First-principles data

ordered MoS<sub>0.5</sub>Se<sub>1.5</sub> (P-3m1, no. 164), neutral S-site vacancy (V<sub>S</sub>), 36-atom simulation cell, with respect to the elemental phases | PBE+D3(BJ) | defect formation energy 3.5 eV
tetragonal perovskite lead titanate, neutral Pb-site vacancy (V<sub>Pb</sub>), referenced to the elemental phases, 40 atoms per supercell, biaxial ε<sub>∥</sub> = +2% in (001) | PET-OMat-S (machine-learned potential) (remark: doubtful: it relaxed to a cell whose proportions differ from the given one's by over 8%) | defect formation energy 4.1 eV
GaAl3O6 (R3), neutral O vacancy (site 2 of 2), 40-atom cell, from the pure elements | PBEsol | defect formation energy 6.7 eV
beta-ruthenium tetraphosphide (P-1, no. 2), neutral P-site vacancy (V<sub>P</sub>) (site 1 of 6), P-rich environment, 30 atoms per supercell | r2SCAN (remark: doubtful: it includes the strain energy of another functional's geometry) | defect formation energy 3.5 eV
MgH<sub>2</sub>MoO<sub>5</sub> (P-1, no. 2), neutral O-site vacancy (V<sub>O</sub>) (site 3 of 5), 36-atom simulation cell, with respect to the elemental phases | PBEsol | defect formation energy 5.3 eV
rhombohedral lanthanum ferrite, neutral La-site vacancy (V<sub>La</sub>), 30-atom simulation cell, with respect to the elemental phases | PBE | defect formation energy 8.6 eV
ordered Ge<sub>0.25</sub>Si<sub>0.75</sub> (P2/m, no. 10), neutral Si-site vacancy (V<sub>Si</sub>) (next to 4 Si), Si-rich environment, 32 atoms per supercell | PBEsol | defect formation energy 2.7 eV
bismuth arsenide (R3m, no. 160), neutral interstitial B (B<sub>i</sub>), As-rich environment, 32 atoms per supercell | PBEsol | defect formation energy 2.7 eV
Ta<sub>5</sub>Ge<sub>3</sub> (Fmmm, no. 69), neutral Ta-site vacancy (V<sub>Ta</sub>) (4-fold site), Ta-rich environment, 32 atoms per supercell | PBE | defect formation energy 1.4 eV
ordered WSe<sub>1.75</sub>Te<sub>0.25</sub> (P3m1, no. 156), neutral Se-site vacancy (V<sub>Se</sub>) (site 2 of 7), 36-atom simulation cell, with respect to the elemental phases | PBEsol (remark: doubtful: it includes the strain energy of another functional's geometry) | defect formation energy 3.2 eV
In<sub>2</sub>GaAl<sub>3</sub>N<sub>6</sub> (P3m1, no. 156), neutral In-site vacancy (V<sub>In</sub>) (site 2 of 2), 36-atom simulation cell, with respect to the elemental phases | PBE | defect formation energy 5.1 eV
GaAlAsSb (R3m, no. 160), neutral As-on-Ga antisite (As<sub>Ga</sub>), 28-atom simulation cell, with respect to the elemental phases | PET-MAD-S 1.6 (machine-learned potential) | defect formation energy 1.7 eV
GeSi<sub>2</sub>O<sub>6</sub> (C2, no. 5), neutral Si-on-Ge antisite (Si<sub>Ge</sub>), 36-atom simulation cell, with respect to the elemental phases | PBEsol | defect formation energy -3.5 eV
TaMoS<sub>2</sub>Te<sub>2</sub> (P-6m2, no. 187), neutral interstitial O (O<sub>i</sub>), 24-atom simulation cell, with respect to the elemental phases | r2SCAN+rVV10 (remark: doubtful: it includes the strain energy of another functional's geometry) | defect formation energy -0.6 eV
ZrSnTe<sub>4</sub>, neutral Te-site vacancy (V<sub>Te</sub>) (next to 2 Sn and 1 Zr) in a sheet, 36-atom simulation cell, with respect to the elemental phases | r2SCAN+D3(BJ) (remark: doubtful: it includes the strain energy of another functional's geometry) | defect formation energy 0.4 eV
C15 SrPt<sub>2</sub>, neutral interstitial H (H<sub>i</sub>), Pt-rich environment, 24 atoms per supercell | r2SCAN | defect formation energy 0.3 eV
TlBiSeTe (R3m, no. 160), neutral Te-on-Tl antisite (Te<sub>Tl</sub>), 28-atom simulation cell, with respect to the elemental phases | PBEsol | defect formation energy 1.6 eV
Ga3AlO6 (R3), neutral Al vacancy, 40-atom cell, from the pure elements | PW91 (remark: doubtful: it includes the strain energy of another functional's geometry) | defect formation energy 12.4 eV
PbSnSTe (R3m, no. 160), neutral Te-site vacancy (V<sub>Te</sub>), 28-atom simulation cell, with respect to the elemental phases | r2SCAN | defect formation energy 2.1 eV
marcasite-type FeP2 (Pnnm), neutral P vacancy, 24-atom cell, P-rich | r2SCAN | defect formation energy 3.4 eV
KBBF (KBe<sub>2</sub>BO<sub>3</sub>F<sub>2</sub>), neutral B-site vacancy (V<sub>B</sub>), 36-atom simulation cell, with respect to the elemental phases | revPBE (remark: doubtful: it includes the strain energy of another functional's geometry) | defect formation energy 11.2 eV
rock-salt tin selenide (Fm-3m, no. 225), neutral Se-site vacancy (V<sub>Se</sub>), Se-rich environment, 32 atoms per supercell | PBEsol (remark: doubtful) | defect formation energy 2.0 eV
Mo6InAs (Pm-3), neutral As-on-In antisite, 32-atom cell, from the pure elements | PBEsol | defect formation energy -0.7 eV
Ge2N2O (Cm), neutral O vacancy, 30-atom cell, from the pure elements | LAK (remark: doubtful: it includes the strain energy of another functional's geometry) | defect formation energy 3.5 eV